Relaxed structures from a DFT study of Ta on Mg's site in MgZnSe2 (P-4m2)

They can include metastable forms and reference structures, such as a clean host or a free molecule. Learned potentials proposed many of the starting structures, and made any amorphous part.

A periodic cell (Mg11Se24TaZn12, charge +1, net moment 2 μB), relaxed in HSE06:
48
Lattice="-4.0806 -8.1612 -5.8158 4.0806 -8.1612 5.8158 -8.1612 4.0806 5.8158" pbc="T T T"
Zn -6.171 -6.132 -2.87
Se -2.05 -12.231 -1.523
Se -6.117 -8.167 -1.518
Se -2.038 -8.162 -1.514
Se -6.134 -4.084 -1.529
Se -2.059 -4.093 -1.524
Mg -4.081 -8.166 0.011
Mg -8.148 -4.082 0.02
Mg -4.101 -4.096 0.001
Ta 0.002 -0.001 0.002
Se -0.009 -14.3 1.517
Se -4.081 -10.207 1.531
Se 0 -10.206 1.529
Se -8.153 -6.127 1.514
Se -4.076 -6.126 1.521
Se 0.01 -6.115 1.527
Se -8.16 -2.033 1.511
Se -4.088 -2.045 1.504
Se -0.003 -2.022 1.515
Zn -2.042 -10.2 2.911
Zn -6.126 -10.142 2.879
Zn -10.147 -6.108 2.929
Zn -6.111 -6.116 2.906
Zn -2.04 -6.117 2.901
Zn -10.154 -2.053 2.929
Zn -6.12 -2.05 2.9
Zn -2.099 -2.035 2.93
Se -6.148 -12.241 4.29
Se -6.114 -8.153 4.299
Se -2.017 -8.158 4.281
Se 2.07 -8.165 4.289
Se -6.122 -4.079 4.287
Se -2.032 -4.076 4.278
Se -6.121 -0.008 4.289
Mg -4.058 -8.163 5.796
Mg -0.013 -8.158 5.832
Mg -8.159 -8.136 5.791
Mg -8.148 -4.08 5.82
Mg -4.076 -4.079 5.791
Mg -0.013 -4.068 5.814
Mg -8.166 -0.024 5.787
Mg -4.082 -0.001 5.81
Se -4.08 -6.12 7.317
Se -0.008 -6.111 7.335
Se -4.075 -2.045 7.325
Zn -6.108 -6.18 8.683
Zn -2.056 -6.173 8.691
Zn -6.103 -1.989 8.69

A periodic cell (Mg11Se24TaZn12, net moment 3 μB), relaxed in HSE06:
48
Lattice="-4.0806 -8.1612 -5.8158 4.0806 -8.1612 5.8158 -8.1612 4.0806 5.8158" pbc="T T T"
Zn -6.128 -6.118 -2.857
Zn -2.001 -10.199 -2.829
Zn -1.993 -6.113 -2.827
Se -2.024 -12.283 -1.512
Se -6.126 -8.159 -1.49
Se -2.022 -8.156 -1.474
Se -6.168 -4.073 -1.485
Se -2.047 -4.038 -1.501
Mg -4.064 -12.249 0
Mg -4.077 -8.162 0.016
Mg -8.256 -4.076 0.008
Mg -4.102 -4.075 0.007
Mg -0.002 -3.995 0.003
Se -4.065 -10.212 1.518
Se -0.018 -10.247 1.489
Se -8.179 -6.114 1.528
Se -4.082 -6.116 1.527
Se -0.011 -6.077 1.488
Se -8.175 -2.035 1.522
Se -4.069 -2.03 1.526
Se 0.037 -14.326 1.611
Se 0.031 -1.98 1.601
Zn -6.135 -10.187 2.853
Zn -2.029 -10.218 2.91
Zn -6.128 -6.121 2.903
Zn -2.032 -6.122 2.9
Zn -6.126 -2.033 2.896
Zn -2.054 -2.036 2.95
Se -6.19 -12.25 4.227
Se 2.056 -8.174 4.176
Se -6.123 -8.177 4.279
Se -2.002 -8.168 4.281
Se -6.126 -4.075 4.284
Se -2.024 -4.092 4.297
Se -6.139 0.019 4.276
Mg -8.149 -8.24 5.819
Mg -4.063 -8.189 5.773
Mg 0.051 -8.17 5.793
Ta 4.027 -8.151 5.806
Mg -8.14 -4.081 5.842
Mg -4.078 -4.085 5.787
Mg -4.107 0.025 5.804
Se -4.078 -6.143 7.276
Se 0.039 -6.137 7.322
Se -4.085 -2.034 7.287
Zn -6.113 -6.166 8.64
Zn -2.04 -6.142 8.649
Zn -6.116 -2.011 8.656

A periodic cell (Mg11Se24TaZn12, charge -1, net moment 2 μB), relaxed in HSE06 with forces of up to 0.14 eV/Å left:
48
Lattice="-4.0806 -8.1612 -5.8158 4.0806 -8.1612 5.8158 -8.1612 4.0806 5.8158" pbc="T T T"
Zn -2.123 -10.117 -2.972
Zn -6.161 -6.13 -2.862
Zn -1.995 -6.167 -2.83
Se -2.128 -12.124 -1.637
Se -6.154 -8.173 -1.512
Se -2.034 -8.177 -1.483
Se -6.151 -4.061 -1.527
Se -2.051 -4.136 -1.491
Mg -4.096 -8.149 -0.008
Mg -8.182 -4.06 0.002
Mg -4.107 -4.076 -0.001
Mg -0.023 -8.121 0.103
Mg -0.034 -4.112 0.085
Se 0.004 -10.33 1.401
Se -0.059 -1.872 1.386
Se -4.015 -10.214 1.471
Se -8.192 -6.089 1.505
Se -4.126 -6.113 1.511
Se -8.175 -2.021 1.518
Se 0.011 -14.264 1.649
Se 0.072 -6.109 1.576
Se -4.135 -2.063 1.56
Zn 1.985 -10.369 2.837
Zn -6.061 -10.163 2.81
Zn -1.969 -10.205 2.848
Zn -1.985 -6.119 2.793
Zn -6.151 -6.094 2.911
Zn -2.034 -2.039 2.882
Zn -6.159 -2.047 2.957
Se -6.134 -12.202 4.248
Se 1.812 -8.36 4.21
Se -2.078 -8.167 4.245
Se -6.121 -8.147 4.254
Se -6.173 -4.082 4.328
Se -2.073 -4.096 4.25
Se -6.169 0.012 4.316
Ta 3.91 -7.884 5.59
Mg -8.245 -8.369 5.679
Mg -0.005 -4.082 5.74
Mg -4.101 -8.156 5.777
Mg -0.105 -8.205 5.842
Mg -4.095 -4.091 5.797
Mg -4.117 0.021 5.821
Se -4.009 -2.037 7.248
Se -4.088 -6.138 7.323
Se -0.009 -6.115 7.316
Zn -2.05 -6.139 8.719
Zn -4.965 -2.034 9.553

A periodic cell (Mg11Se24TaZn12, charge -2, net moment 1 μB), relaxed in HSE06 with forces of up to 0.15 eV/Å left:
48
Lattice="-4.0806 -8.1612 -5.8158 4.0806 -8.1612 5.8158 -8.1612 4.0806 5.8158" pbc="T T T"
Zn -6.157 -7.182 -3.868
Zn -2.085 -10.095 -2.963
Se -2.16 -12.078 -1.575
Se -6.155 -8.169 -1.555
Se -6.201 -4.143 -1.585
Se -2.024 -8.163 -1.454
Se -2.078 -4.154 -1.435
Mg -0.108 -12.385 -0.07
Mg -8.169 -4.045 -0.055
Mg -4.126 -12.201 0.016
Mg -8.17 -8.121 -0.014
Mg -4.129 -8.12 -0.025
Mg -4.243 -4.047 -0.04
Mg -0.02 -8.095 0.131
Mg -0.04 -4.076 0.117
Se -0.087 -10.292 1.437
Se -0.033 -1.856 1.437
Se -4.049 -10.148 1.527
Se -8.173 -6.074 1.507
Se -4.125 -6.089 1.519
Se -8.103 -2.039 1.536
Se 0.211 -14.236 1.585
Se 0.054 -6.081 1.611
Se -4.102 -2.042 1.555
Zn -6.07 -10.228 2.904
Zn -6.141 -6.109 2.926
Zn -2.007 -6.143 2.851
Zn -2.022 -2.073 2.928
Zn -2.028 -10.24 3.008
Zn -10.076 -2.088 2.984
Zn -6.099 -2.044 2.956
Se 1.744 -8.444 4.034
Se -6.141 -8.157 4.298
Se -1.998 -8.144 4.327
Se -2.09 -4.114 4.3
Se -6.164 -4.081 4.357
Se -6.183 0.01 4.354
Se -6.325 -12.171 4.454
Ta 3.487 -7.91 5.653
Mg -4.066 -8.184 5.786
Mg 0.062 -8.071 5.945
Mg -4.106 -4.075 5.856
Se -4.133 -6.16 7.329
Se -4.016 -2.001 7.31
Se -0.221 -5.998 7.42
Zn -6.22 -6.463 8.557
Zn -2.18 -6.055 8.856
Zn -5.081 -1.99 9.574

A periodic cell (Mg11Se24TaZn12, charge -3, net moment 2 μB), relaxed in HSE06 with forces of up to 0.13 eV/Å left:
48
Lattice="-4.0806 -8.1612 -5.8158 4.0806 -8.1612 5.8158 -8.1612 4.0806 5.8158" pbc="T T T"
Se -4.075 -6.153 -4.077
Zn -2.026 -6.155 -2.779
Zn -6.202 -6.063 -2.84
Se -2.135 -12.133 -1.587
Se -6.17 -8.123 -1.493
Se -6.219 -4.015 -1.462
Se -2.008 -8.183 -1.435
Se -2.076 -4.121 -1.432
Mg -0.102 -12.607 -0.116
Mg -4.116 -8.174 -0.015
Mg -8.302 -4.118 0.012
Mg -4.16 -4.083 0.056
Mg -0.016 -4.107 0.106
Mg -0.003 -8.169 0.154
Se 0.234 -1.913 1.337
Se -0.041 -10.423 1.376
Se -4.017 -10.223 1.496
Se -4.074 -6.157 1.537
Se -8.098 -6.145 1.528
Se -4.211 -2.071 1.539
Se 0.03 -6.121 1.566
Se -8.226 -2.085 1.551
Zn -2.002 -0.73 1.913
Zn -6.045 -10.271 2.875
Zn -1.964 -10.178 2.897
Zn -6.077 -6.156 2.946
Zn -10.167 -6.058 2.898
Zn -1.962 -6.082 2.939
Zn -6.167 -2.116 2.938
Se 1.78 -8.344 3.889
Se -2.091 -4.037 4.22
Se -6.095 -8.225 4.303
Se -1.948 -8.178 4.318
Se -6.176 -0.046 4.306
Se -6.307 -12.243 4.359
Se -6.156 -4.139 4.372
Ta 3.571 -7.965 5.7
Mg -0.099 -4.085 5.719
Mg -4.014 -8.248 5.77
Mg -4.01 -4.161 5.79
Mg -4.125 -0.034 5.819
Mg 0.221 -8.158 5.87
Se -4.085 -6.23 7.303
Se -3.984 -2.087 7.279
Se -0.083 -6.048 7.373
Zn -6.186 -6.38 8.58
Zn -2.093 -6.115 8.778
Zn -5.007 -2.089 9.564

A periodic cell (Mg11Se24TaZn12, charge -1, net moment 4 μB), relaxed in HSE06:
48
Lattice="-4.0806 -8.1612 -5.8158 4.0806 -8.1612 5.8158 -8.1612 4.0806 5.8158" pbc="T T T"
Zn -2.03 -10.2 -2.857
Zn -6.095 -6.106 -2.885
Zn -2.038 -6.113 -2.853
Se -2.024 -12.295 -1.542
Se -2.027 -8.159 -1.475
Se -6.106 -8.143 -1.488
Se -6.167 -4.065 -1.461
Se -2.072 -4.032 -1.521
Mg -4.046 -12.249 0.017
Mg -4.073 -8.172 0.037
Mg 0.01 -8.17 0.035
Mg -8.166 -8.118 -0.022
Mg -8.281 -4.072 -0.008
Mg -4.105 -4.076 0.032
Mg -0.024 -3.932 -0.02
Se -0.053 -10.305 1.424
Se -0.05 -6.035 1.425
Se -8.164 -6.105 1.536
Se -8.177 -2.045 1.538
Se 0.025 -14.363 1.585
Se -4.039 -10.213 1.557
Se -4.048 -6.129 1.559
Se -4.086 -2.056 1.57
Se 0.032 -1.95 1.576
Zn -6.105 -10.262 2.928
Zn -6.113 -6.131 2.913
Zn -6.133 -2.038 2.92
Zn -2.017 -2.007 2.913
Zn -1.989 -10.185 2.96
Zn -1.992 -6.155 2.964
Se 1.876 -8.172 3.855
Se -6.078 -8.189 4.291
Se -6.121 -4.089 4.314
Se -2.002 -4.082 4.307
Se -6.137 0.029 4.29
Se -6.327 -12.231 4.384
Se -1.864 -8.172 4.376
Mg -8.141 -8.321 5.784
Mg -3.987 -8.212 5.764
Ta 3.553 -8.155 5.75
Mg -4.053 -4.093 5.797
Mg 0.371 -8.154 5.923
Se -4.024 -6.166 7.265
Se -4.017 -2.017 7.267
Se 0.007 -6.087 7.39
Zn -6.115 -6.238 8.526
Zn -6.11 -1.949 8.531
Zn -2.042 -6.046 8.752

A periodic cell (Mg11Se24TaZn12, charge +3), relaxed in DD-RSH-CAM with forces of up to 0.11 eV/Å left:
48
Lattice="-4.0806 -8.1612 -5.8158 4.0806 -8.1612 5.8158 -8.1612 4.0806 5.8158" pbc="T T T"
Zn -6.305 -6.151 -2.802
Se -2.082 -12.208 -1.494
Se -6.093 -8.181 -1.501
Se -2.044 -8.171 -1.471
Se -6.154 -4.092 -1.526
Se -2.09 -4.127 -1.511
Mg -4.131 -12.186 0.004
Mg -4.077 -8.174 0.047
Mg -4.131 -4.134 0.004
Ta -0.006 -0.003 0.001
Mg -8.108 -4.086 0.074
Se -0.016 -14.395 1.439
Se 0.008 -1.943 1.424
Se -0.01 -10.215 1.527
Se -8.123 -6.151 1.487
Se -4.072 -6.136 1.512
Se 0.012 -6.11 1.516
Se -4.107 -2.061 1.454
Se -8.141 -2.008 1.467
Se -4.083 -10.209 1.553
Zn -6.133 -9.99 2.826
Zn -2.044 -10.187 2.939
Zn -6.085 -6.095 2.913
Zn -2.047 -6.115 2.893
Zn -6.119 -2.07 2.894
Zn -10.011 -6.087 2.989
Zn -10.017 -2.091 2.988
Zn -2.229 -2.033 2.973
Se -6.107 -8.119 4.348
Se -1.976 -8.142 4.295
Se -6.134 -4.074 4.303
Se -2.026 -4.069 4.269
Se -6.107 -0.035 4.317
Se -6.243 -12.24 4.384
Se 2.162 -8.164 4.364
Mg -8.174 -0.075 5.733
Mg -8.171 -8.096 5.755
Mg -4.024 -8.136 5.776
Mg -8.132 -4.085 5.835
Mg -4.078 -4.073 5.751
Mg -4.064 -0.022 5.808
Mg -0.041 -8.144 5.883
Se -4.079 -6.092 7.287
Se -0.04 -6.073 7.316
Se -4.062 -2.067 7.306
Zn -6.101 -6.319 8.595
Zn -2.083 -6.3 8.639
Zn -6.092 -1.849 8.605

A periodic cell (Mg11Se24TaZn12, charge +2, net moment 1 μB), relaxed in DD-RSH-CAM:
48
Lattice="-4.0806 -8.1612 -5.8158 4.0806 -8.1612 5.8158 -8.1612 4.0806 5.8158" pbc="T T T"
Zn -6.23 -6.146 -2.857
Se -2.052 -12.214 -1.508
Se -6.106 -8.176 -1.516
Se -2.031 -8.166 -1.492
Se -6.153 -4.096 -1.533
Se -2.072 -4.115 -1.519
Mg -4.104 -12.208 -0.007
Mg -4.078 -8.169 0.019
Mg -8.143 -4.087 0.031
Mg -4.121 -4.117 -0.006
Se -0.006 -14.373 1.491
Se -4.077 -10.206 1.53
Se 0.007 -10.222 1.516
Se -8.131 -6.136 1.488
Se -4.068 -6.131 1.508
Se 0.021 -6.102 1.511
Se -4.095 -2.052 1.465
Se -8.148 -2.026 1.475
Se 0.006 -1.964 1.485
Zn -2.035 -10.202 2.912
Zn -6.122 -10.069 2.853
Zn -10.074 -6.093 2.946
Zn -6.093 -6.1 2.906
Zn -2.034 -6.112 2.89
Zn -10.089 -2.074 2.944
Zn -6.117 -2.057 2.89
Zn -2.153 -2.037 2.935
Se -6.209 -12.236 4.297
Se -1.974 -8.155 4.276
Se 2.148 -8.169 4.29
Se -6.098 -8.133 4.321
Se -6.122 -4.072 4.294
Se -2.024 -4.069 4.271
Se -6.115 -0.018 4.298
Mg -4.02 -8.156 5.773
Mg 0 -8.155 5.839
Mg -8.151 -8.135 5.772
Mg -8.131 -4.082 5.826
Mg -4.07 -4.07 5.767
Mg -8.167 -0.035 5.756
Mg -4.072 -0.007 5.798
Se -4.074 -6.112 7.283
Se -0.023 -6.098 7.307
Se -4.063 -2.046 7.306
Zn -6.094 -6.252 8.635
Zn -6.091 -1.92 8.65
Zn -2.069 -6.228 8.66
Ta -4.075 -4.088 11.621

A periodic cell (Mg11Se24TaZn12, charge +1, net moment 2 μB), relaxed in DD-RSH-CAM with forces of up to 0.13 eV/Å left:
48
Lattice="-4.0806 -8.1612 -5.8158 4.0806 -8.1612 5.8158 -8.1612 4.0806 5.8158" pbc="T T T"
Zn -6.175 -6.131 -2.873
Se -2.051 -12.235 -1.506
Se -6.116 -8.168 -1.501
Se -2.039 -8.164 -1.493
Se -6.128 -4.083 -1.516
Se -2.059 -4.09 -1.508
Mg -4.079 -8.166 0.013
Mg -8.136 -4.083 0.023
Mg -4.098 -4.096 0.003
Ta 0.001 -0.001 0.002
Se -0.004 -14.279 1.51
Se -4.079 -10.207 1.515
Se -0.001 -10.201 1.513
Se -8.153 -6.128 1.499
Se -4.079 -6.126 1.504
Se 0.005 -6.121 1.511
Se -8.159 -2.032 1.493
Se -4.09 -2.046 1.492
Se 0 -2.045 1.507
Zn -2.042 -10.197 2.912
Zn -6.124 -10.142 2.875
Zn -10.145 -6.11 2.934
Zn -6.111 -6.113 2.906
Zn -2.044 -6.118 2.9
Zn -10.148 -2.053 2.934
Zn -6.123 -2.051 2.903
Zn -2.099 -2.039 2.932
Se -6.126 -12.241 4.299
Se -6.115 -8.151 4.313
Se -2.023 -8.156 4.299
Se 2.048 -8.161 4.296
Se -6.123 -4.08 4.304
Se -2.034 -4.079 4.297
Se -6.119 -0.008 4.305
Mg -4.063 -8.161 5.796
Mg -0.024 -8.159 5.835
Mg -8.16 -8.125 5.788
Mg -8.148 -4.08 5.818
Mg -4.08 -4.079 5.792
Mg -0.012 -4.067 5.814
Mg -8.164 -0.037 5.784
Mg -4.082 -0.002 5.81
Se -4.078 -6.119 7.3
Se -0.007 -6.109 7.315
Se -4.074 -2.045 7.306
Zn -6.11 -6.177 8.679
Zn -2.053 -6.175 8.688
Zn -6.107 -1.987 8.683

A periodic cell (Mg11Se24TaZn12, net moment 3 μB), relaxed in DD-RSH-CAM with forces of up to 0.16 eV/Å left:
48
Lattice="-4.0806 -8.1612 -5.8158 4.0806 -8.1612 5.8158 -8.1612 4.0806 5.8158" pbc="T T T"
Zn -6.125 -6.115 -2.855
Zn -1.996 -10.194 -2.823
Zn -1.983 -6.114 -2.82
Se -2.021 -12.279 -1.493
Se -6.128 -8.159 -1.471
Se -6.167 -4.073 -1.469
Se -2.047 -4.042 -1.477
Se -2.018 -8.155 -1.445
Mg -4.065 -12.252 0
Mg -4.078 -8.159 0.018
Mg -8.254 -4.077 0.01
Mg -4.103 -4.075 0.009
Mg 0.001 -3.994 0.006
Se -4.068 -10.213 1.499
Se -0.017 -10.245 1.477
Se -8.177 -6.115 1.513
Se -4.085 -6.116 1.513
Se -0.011 -6.077 1.471
Se -8.17 -2.035 1.505
Se -4.068 -2.03 1.51
Se 0.049 -14.303 1.616
Se 0.041 -2.001 1.603
Zn -6.132 -10.191 2.853
Zn -2.033 -10.221 2.908
Zn -6.13 -6.12 2.904
Zn -2.032 -6.12 2.895
Zn -6.124 -2.032 2.897
Zn -2.05 -2.035 2.948
Se -6.162 -12.25 4.232
Se 2.011 -8.178 4.161
Se -6.123 -8.178 4.289
Se -2.011 -8.168 4.289
Se -6.125 -4.075 4.297
Se -2.025 -4.092 4.312
Se -6.139 0.018 4.291
Mg -8.143 -8.236 5.823
Mg -4.067 -8.193 5.77
Mg 0.034 -8.171 5.79
Ta 4.011 -8.149 5.793
Mg -8.133 -4.081 5.845
Mg -4.081 -4.084 5.786
Mg -4.11 0.028 5.804
Se -4.075 -6.146 7.253
Se 0.037 -6.138 7.308
Se -4.083 -2.031 7.267
Zn -6.111 -6.18 8.637
Zn -6.118 -2.003 8.65
Zn -2.041 -6.141 8.654

A periodic cell (Mg11Se24TaZn12, charge -1, net moment 2 μB), relaxed in DD-RSH-CAM:
48
Lattice="-4.0806 -8.1612 -5.8158 4.0806 -8.1612 5.8158 -8.1612 4.0806 5.8158" pbc="T T T"
Zn -2.125 -10.119 -2.97
Zn -6.166 -6.127 -2.861
Zn -1.994 -6.158 -2.821
Se -2.135 -12.123 -1.614
Se -6.155 -8.173 -1.502
Se -2.031 -8.175 -1.468
Se -6.15 -4.058 -1.509
Se -2.043 -4.124 -1.468
Mg -4.097 -8.152 -0.011
Mg -8.182 -4.06 0.001
Mg -4.105 -4.076 -0.001
Mg -0.018 -8.122 0.106
Mg -0.028 -4.111 0.094
Se 0.002 -10.332 1.383
Se -0.058 -1.87 1.377
Se -4.026 -10.212 1.46
Se -8.194 -6.089 1.491
Se -4.118 -6.115 1.495
Se -4.132 -2.061 1.544
Se -8.18 -2.022 1.504
Se 0.011 -14.265 1.646
Se 0.09 -6.11 1.57
Zn 1.982 -10.356 2.839
Zn -6.074 -10.165 2.82
Zn -1.973 -10.206 2.844
Zn -1.977 -6.123 2.797
Zn -6.148 -6.094 2.909
Zn -2.035 -2.042 2.884
Zn -6.159 -2.045 2.953
Se 1.827 -8.348 4.227
Se -6.127 -12.212 4.26
Se -2.08 -8.171 4.259
Se -6.123 -8.146 4.267
Se -6.173 -4.081 4.336
Se -2.076 -4.1 4.266
Se -6.172 0.015 4.327
Mg -8.245 -8.379 5.679
Mg -0.013 -4.082 5.746
Mg -4.102 -8.157 5.775
Mg -0.096 -8.208 5.831
Mg -4.099 -4.096 5.795
Mg -4.12 0.022 5.817
Se -4.013 -2.038 7.225
Se -4.088 -6.14 7.31
Se -0.006 -6.123 7.296
Zn -2.048 -6.142 8.711
Zn -5 -2.041 9.522
Ta -4.231 -3.796 11.414

A periodic cell (Mg11Se24TaZn12, charge -2, net moment 1 μB), relaxed in DD-RSH-CAM:
48
Lattice="-4.0806 -8.1612 -5.8158 4.0806 -8.1612 5.8158 -8.1612 4.0806 5.8158" pbc="T T T"
Zn -6.147 -7.137 -3.831
Zn -2.084 -10.092 -2.958
Se -2.165 -12.076 -1.552
Se -6.196 -4.163 -1.579
Se -6.152 -8.171 -1.536
Se -2.018 -8.16 -1.432
Se -2.069 -4.151 -1.413
Mg -0.11 -12.397 -0.069
Mg -8.164 -4.05 -0.059
Mg -4.135 -12.195 0.017
Mg -8.172 -8.118 -0.015
Mg -4.125 -8.118 -0.021
Mg -4.24 -4.052 -0.043
Mg -0.013 -8.098 0.139
Mg -0.033 -4.077 0.126
Se -0.085 -10.3 1.416
Se -0.028 -1.852 1.425
Se -4.053 -10.145 1.519
Se -8.174 -6.075 1.497
Se -4.114 -6.089 1.51
Se -8.105 -2.042 1.518
Se -4.106 -2.046 1.539
Se 0.216 -14.243 1.571
Se 0.075 -6.081 1.607
Zn -6.077 -10.231 2.912
Zn -6.138 -6.109 2.926
Zn -1.997 -6.149 2.856
Zn -2.023 -2.07 2.92
Zn -2.023 -10.252 3
Zn -10.077 -2.084 2.99
Zn -6.103 -2.041 2.954
Se 1.728 -8.43 4.03
Se -6.144 -8.156 4.309
Se -2.004 -8.156 4.341
Se -2.095 -4.112 4.31
Se -6.165 -4.08 4.366
Se -6.184 0.015 4.365
Se -6.323 -12.171 4.476
Ta 3.469 -7.914 5.638
Mg -4.07 -8.184 5.786
Mg 0.063 -8.074 5.942
Mg -4.11 -4.079 5.853
Se -4.128 -6.161 7.317
Se -4.013 -2.003 7.286
Se -0.218 -5.996 7.402
Zn -6.217 -6.458 8.561
Zn -2.175 -6.048 8.859
Zn -5.126 -1.995 9.528

A periodic cell (Mg11Se24TaZn12, charge -3, net moment 2 μB), relaxed in DD-RSH-CAM with forces of up to 0.23 eV/Å left:
48
Lattice="-4.0806 -8.1612 -5.8158 4.0806 -8.1612 5.8158 -8.1612 4.0806 5.8158" pbc="T T T"
Se -4.072 -6.146 -4.074
Zn -2.019 -6.153 -2.774
Zn -6.206 -6.067 -2.84
Se -2.145 -12.13 -1.568
Se -6.168 -8.122 -1.467
Se -6.217 -4.016 -1.451
Se -2.005 -8.183 -1.417
Se -2.074 -4.116 -1.415
Mg -0.105 -12.61 -0.115
Mg -4.113 -8.175 -0.012
Mg -8.296 -4.119 0.013
Mg -4.159 -4.087 0.054
Mg -0.015 -4.116 0.11
Mg 0.002 -8.168 0.157
Se 0.223 -1.932 1.337
Se -0.043 -10.422 1.357
Se -4.016 -10.222 1.485
Se -4.071 -6.158 1.524
Se -8.098 -6.145 1.517
Se -8.222 -2.085 1.536
Se -4.213 -2.077 1.525
Se 0.046 -6.125 1.562
Zn -2.003 -0.756 1.94
Zn -6.051 -10.265 2.869
Zn -1.962 -10.177 2.898
Zn -6.076 -6.156 2.947
Zn -10.17 -6.057 2.9
Zn -1.957 -6.077 2.94
Zn -6.167 -2.117 2.942
Se 1.767 -8.332 3.885
Se -2.093 -4.022 4.223
Se -6.096 -8.224 4.318
Se -1.946 -8.174 4.334
Se -6.177 -0.046 4.319
Se -6.289 -12.239 4.362
Se -6.156 -4.14 4.386
Ta 3.582 -7.968 5.696
Mg -0.108 -4.079 5.72
Mg -4.013 -8.246 5.769
Mg -4.009 -4.162 5.784
Mg -4.128 -0.032 5.818
Mg 0.225 -8.159 5.871
Se -3.984 -2.089 7.249
Se -4.086 -6.229 7.288
Se -0.087 -6.047 7.356
Zn -6.19 -6.378 8.577
Zn -2.095 -6.117 8.776
Zn -5.03 -2.079 9.528

A periodic cell (Mg11Se24TaZn12, charge -1, net moment 4 μB), relaxed in DD-RSH-CAM with forces of up to 0.24 eV/Å left:
48
Lattice="-4.0806 -8.1612 -5.8158 4.0806 -8.1612 5.8158 -8.1612 4.0806 5.8158" pbc="T T T"
Zn -2.016 -10.192 -2.856
Zn -6.1 -6.112 -2.9
Zn -2.024 -6.124 -2.851
Se -2.026 -12.286 -1.528
Se -6.104 -8.143 -1.471
Se -2.076 -4.043 -1.507
Se -2.023 -8.162 -1.444
Se -6.172 -4.077 -1.45
Mg -4.048 -12.246 0.018
Mg -4.075 -8.171 0.043
Mg 0.017 -8.171 0.04
Mg -8.163 -8.115 -0.023
Mg -8.285 -4.073 -0.008
Mg -4.109 -4.078 0.032
Mg -0.024 -3.935 -0.019
Se -0.056 -10.303 1.411
Se -0.05 -6.038 1.411
Se -4.044 -10.214 1.548
Se -8.152 -6.105 1.521
Se -4.046 -6.127 1.546
Se -8.17 -2.043 1.518
Se 0.037 -14.341 1.581
Se -4.092 -2.062 1.555
Se 0.045 -1.967 1.57
Zn -6.111 -10.265 2.933
Zn -6.108 -6.132 2.917
Zn -6.136 -2.039 2.922
Zn -2.015 -2.003 2.902
Zn -1.99 -10.19 2.965
Zn -1.988 -6.155 2.965
Se 1.838 -8.173 3.846
Se -6.074 -8.189 4.305
Se -6.121 -4.09 4.329
Se -2.002 -4.074 4.317
Se -6.136 0.026 4.308
Se -6.324 -12.233 4.397
Se -1.855 -8.173 4.389
Mg -8.14 -8.315 5.782
Mg -3.98 -8.212 5.758
Ta 3.555 -8.148 5.753
Mg -4.054 -4.091 5.796
Mg 0.373 -8.152 5.932
Se -4.028 -6.167 7.242
Se -4.016 -2.013 7.248
Se -0.009 -6.08 7.376
Zn -6.119 -6.248 8.523
Zn -6.112 -1.939 8.527
Zn -2.056 -6.049 8.755

A periodic cell (Mg11Se24TaZn12, charge -2, net moment 3 μB), relaxed in DD-RSH-CAM with forces of up to 0.22 eV/Å left:
48
Lattice="-4.0806 -8.1612 -5.8158 4.0806 -8.1612 5.8158 -8.1612 4.0806 5.8158" pbc="T T T"
Zn -6.16 -6.062 -2.853
Zn -2.067 -6.136 -2.785
Se -1.989 -12.333 -1.476
Se -1.989 -8.199 -1.418
Se -6.116 -8.088 -1.436
Se -2.079 -4.056 -1.431
Se -6.216 -4.039 -1.426
Mg -4.074 -8.201 0.021
Mg -8.32 -4.114 0.03
Mg 0 -3.98 0.043
Mg 0.034 -8.211 0.087
Mg -4.15 -4.092 0.072
Se -0.045 -10.341 1.457
Se -4.044 -10.248 1.518
Se -8.062 -6.151 1.533
Se -3.993 -6.17 1.54
Se -0.025 -6.091 1.452
Se -8.254 -2.076 1.549
Se 0.012 -14.364 1.635
Se -4.261 -2.105 1.556
Se 0.26 -2.032 1.56
Zn -2.037 -0.888 2.051
Zn -6.099 -10.292 2.915
Zn -6.026 -6.159 2.922
Zn -6.217 -2.114 2.948
Zn -2.02 -10.184 2.965
Zn -10.06 -6.167 2.991
Zn -1.973 -6.09 3.042
Se 1.861 -8.176 3.899
Se -1.996 -3.99 4.221
Se -6.055 -8.227 4.315
Se -6.164 -0.021 4.303
Se -6.329 -12.247 4.394
Se -1.883 -8.176 4.383
Se -6.114 -4.151 4.378
Mg -3.955 -4.131 5.737
Mg -8.104 -8.358 5.819
Mg -3.977 -8.248 5.794
Ta 3.578 -8.199 5.814
Mg -0.05 -4.116 5.763
Mg -4.102 0.008 5.779
Mg 0.311 -8.189 5.936
Se -4.006 -2.057 7.235
Se -4.064 -6.186 7.258
Se -0.056 -6.069 7.379
Zn -6.079 -1.962 8.545
Zn -6.122 -6.264 8.593
Zn -2.088 -6.083 8.763

A periodic cell (Mg11Se24TaZn12, charge -2, net moment 3 μB), relaxed in HSE06:
48
Lattice="-4.0806 -8.1612 -5.8158 4.0806 -8.1612 5.8158 -8.1612 4.0806 5.8158" pbc="T T T"
Zn -6.158 -6.062 -2.863
Zn -2.071 -6.137 -2.79
Se -1.989 -12.331 -1.494
Se -6.117 -8.093 -1.471
Se -2.082 -4.055 -1.451
Se -1.989 -8.197 -1.429
Se -6.217 -4.041 -1.444
Mg -4.08 -8.2 0.019
Mg -8.324 -4.111 0.025
Mg -0.002 -3.973 0.036
Mg 0.035 -8.21 0.095
Mg -4.154 -4.093 0.071
Se -0.043 -10.347 1.474
Se -4.047 -10.248 1.534
Se -8.056 -6.147 1.545
Se -0.022 -6.081 1.469
Se 0.008 -14.378 1.635
Se -3.996 -6.171 1.556
Se -8.255 -2.077 1.564
Se -4.259 -2.1 1.567
Se 0.27 -2.023 1.571
Zn -2.032 -0.883 2.021
Zn -6.101 -10.293 2.921
Zn -6.026 -6.157 2.926
Zn -6.215 -2.113 2.944
Zn -2.021 -10.186 2.965
Zn -10.05 -6.163 2.994
Zn -1.974 -6.095 3.043
Se 1.882 -8.175 3.909
Se -1.995 -4.004 4.215
Se -6.056 -8.227 4.304
Se -6.162 -0.021 4.287
Se -6.357 -12.248 4.391
Se -1.884 -8.178 4.366
Se -6.117 -4.147 4.366
Mg -3.958 -4.13 5.741
Mg -8.108 -8.364 5.815
Mg -3.975 -8.246 5.796
Ta 3.563 -8.208 5.832
Mg -0.047 -4.119 5.767
Mg -4.096 0.01 5.777
Mg 0.313 -8.187 5.938
Se -4.063 -6.184 7.276
Se -4.007 -2.055 7.253
Se -0.053 -6.072 7.392
Zn -6.119 -6.257 8.599
Zn -6.076 -1.965 8.551
Zn -2.085 -6.08 8.765
